{"compound": "an O vacancy in amorphous In-Ga-Zn oxide (In:Ga:Zn = 4:1:1)", "system": "174-atom sample no. 6, Fermi level at the conduction band minimum, against ½O2", "method": "hybrid DFT (HSE06)", "remark": "a learned potential made the glass; not checked against measurements", "formation energy at the most stable site (charge +2) [eV]": 1.60, "formation energy at the most stable site (charge 0) [eV]": 2.18}
{"compound": "H_i defect in amorphous In-Zn oxide, cation ratio In:Zn = 2:1", "system": "168-atom sample no. 3, Fermi level at the conduction band minimum, against ½H2", "method": "hybrid DFT (HSE06)", "remark": "a learned potential made the glass; not checked against measurements", "formation energy at the most stable site (charge +1) [eV]": -1.93, "formation energy at the most stable site (charge -1, counting only the hydride at -1) [eV]": 0.89, "formation energy at the most stable site (charge -1, as a hydroxyl beside two trapped electrons) [eV]": -0.27}
{"compound": "H_i defect in amorphous In-Ga-Zn oxide, cation ratio In:Ga:Zn = 1:3:2", "system": "168-atom sample no. 3, Fermi level at the conduction band minimum, against ½H2", "method": "DFT (r2SCAN)", "remark": "a learned potential made the glass; not checked against measurements", "formation energy at the most stable site (charge +1) [eV]": -1.25, "formation energy at the most stable site (charge -1, counting only the hydride at -1) [eV]": 0.84, "formation energy at the most stable site (charge -1, as a hydroxyl beside two trapped electrons) [eV]": 0.34}
{"compound": "H_i defect in amorphous In-Ga-Zn oxide, cation ratio In:Ga:Zn = 1:3:6", "system": "154-atom sample no. 1, Fermi level at the conduction band minimum, against ½H2", "method": "DFT (r2SCAN)", "remark": "a learned potential made the glass; not checked against measurements", "formation energy at the most stable site (charge +1) [eV]": -1.07, "formation energy at the most stable site (charge -1, counting only the hydride at -1) [eV]": 0.02, "formation energy at the most stable site (charge -1, as a hydroxyl beside two trapped electrons) [eV]": -0.25}
{"compound": "O-site vacancy in 1:2 Ga:Zn amorphous oxide (cation atomic ratio)", "system": "156-atom sample no. 2, Fermi level at the conduction band minimum, against ½O2", "method": "hybrid DFT (HSE06)", "remark": "a learned potential made the glass; not checked against measurements; corrected for the glass's own relaxation", "formation energy at the most stable site (charge 0) [eV]": 2.98}
{"compound": "interstitial H in amorphous InGaZnO4 (cooled at 3 K/ps)", "system": "168-atom sample no. 1, Fermi level at the conduction band minimum, against ½H2", "method": "hybrid DFT (HSE06)", "remark": "a learned potential made the glass; not checked against measurements; includes a lasting rearrangement of the glass", "formation energy at the most stable site (charge -1, as a hydroxyl beside two trapped electrons) [eV]": 0.24}
{"compound": "O-site vacancy in 1:5 In:Ga amorphous oxide (cation atomic ratio)", "system": "180-atom sample no. 7, Fermi level at the conduction band minimum, against ½O2", "method": "DFT (r2SCAN)", "remark": "a learned potential made the glass; not checked against measurements", "formation energy at the most stable site (charge +2) [eV]": 2.63, "formation energy at the most stable site (charge 0) [eV]": 3.07}
{"compound": "V_O defect in amorphous In-Ga-Zn oxide, In/Ga/Zn = 2/3/1", "system": "174-atom sample no. 4, Fermi level at the conduction band minimum, against ½O2", "method": "HISS", "remark": "a learned potential made the glass; not checked against measurements", "formation energy at the most stable site (charge 0) [eV]": 2.83}
{"compound": "H_i defect in amorphous In-Ga-Zn oxide, cation ratio In:Ga:Zn = 2:2:1", "system": "168-atom sample no. 6, Fermi level at the conduction band minimum, against ½H2", "method": "DFT (r2SCAN)", "remark": "a learned potential made the glass; not checked against measurements", "formation energy at the most stable site (charge +1) [eV]": -1.31, "formation energy at the most stable site (charge -1, counting only the hydride at -1) [eV]": 0.61}
{"compound": "H_i defect in amorphous Ga-Zn oxide, cation ratio Ga:Zn = 2:1", "system": "168-atom sample no. 7, Fermi level at the conduction band minimum, against ½H2", "method": "DFT (r2SCAN)", "remark": "a learned potential made the glass; not checked against measurements; includes a lasting rearrangement of the glass", "formation energy at the most stable site (charge -1, as a hydroxyl beside two trapped electrons) [eV]": 0.21}
{"compound": "interstitial H in amorphous In-Ga-Zn oxide (In:Ga:Zn = 4:2:3)", "system": "168-atom sample no. 3, Fermi level at the conduction band minimum, against ½H2", "method": "HSE06 (relaxed in HSE06)", "remark": "a learned potential made the glass; not checked against measurements", "formation energy at the most stable site (charge +1) [eV]": -1.30, "formation energy at the most stable site (charge -1, counting only the hydride at -1) [eV]": -0.14}
{"compound": "H_i defect in amorphous In-Ga-Zn oxide, cation ratio In:Ga:Zn = 2:1:3", "system": "162-atom sample no. 1, Fermi level at the conduction band minimum, against ½H2", "method": "hybrid DFT (HSE06)", "remark": "a learned potential made the glass; not checked against measurements; includes a lasting rearrangement of the glass", "formation energy at the most stable site (charge -1, as a hydroxyl beside two trapped electrons) [eV]": 0.45}